Computed values

compound	symmetry	method	electronic DOS at the Fermi energy [per eV per atom]
Ba4SnP	P4/mmm	r2SCAN	0.27
V<sub>6</sub>Mn<sub>5</sub>Co	Immm, orthorhombic	r2SCAN	0.51
HfMn<sub>6</sub>Co<sub>6</sub>	Immm, orthorhombic	r2SCAN	0.63
Nb<sub>3</sub>Rh<sub>4</sub>Pd	Pmma, orthorhombic	r2SCAN	0.65
Ni<sub>5</sub>GaTe<sub>2</sub>	I4/mmm, tetragonal	r²SCAN+rVV10	0.36
Ti<sub>3</sub>VS<sub>8</sub>	R-3m, rhombohedral	r²SCAN+rVV10	0.29
RuRh2Al3	P4/mmm	r2SCAN	0.26
YSc<sub>6</sub>S<sub>8</sub>	Fm-3m, cubic	r2SCAN	0.38
Ti<sub>4</sub>C<sub>2</sub>S	Cmcm, orthorhombic	r2SCAN	0.55
MgHf4InC2	P-6m2	r2SCAN	0.39
Sc<sub>3</sub>Sn<sub>7</sub>	Cmmm, orthorhombic	r2SCAN	0.37
Sr<sub>2</sub>Ni<sub>3</sub>	Cmce, orthorhombic	r2SCAN	0.51